{"formula": "a shorted capacitor of polar (Pca21) Hf0.5Zr0.5O2 (001) between Mo(110) electrodes", "case": "8 cation planes thick, ordered alloy, at -2% biaxial strain, bcc Mo strained to fit the film, abrupt single-domain model, polarization counted from cubic fluorite, at the interface that the polarization points away from", "xc": "r2SCAN+rVV10", "remark": "not checked against measurements", "number of contacts per unit area between film Zr and electrode Mo atoms [per nm²]": 11.8, "length of the shortest contact between zirconium in the film and molybdenum in the electrode [angstrom]": 2.94, "average length of interfacial contacts between Zr atoms of the film and Mo atoms of the electrode [angstrom]": 3.32}